First-principles data

Crystal & System & Functional & Remark & Reaction energy per molecule (from the uncoated surface and the gas, negative if favourable) [eV] & Reaction energy per area (from the uncoated surface and the gas, negative if favourable) [eV/nm²] \\
\hline
pristine (010) surface of β-Ga$_2$O$_3$ & ordered monolayer of the carboxylic acid C19H38O2 (R-COOH → RCOO* + H*, R = octadecyl, H* on a surface anion), 4.37 molecules per nm², 3 per cell & rev-vdW-DF2 & not checked against measurements; the uncoated surface has a lower, rebuilt form & -3.79 & -16.5 \\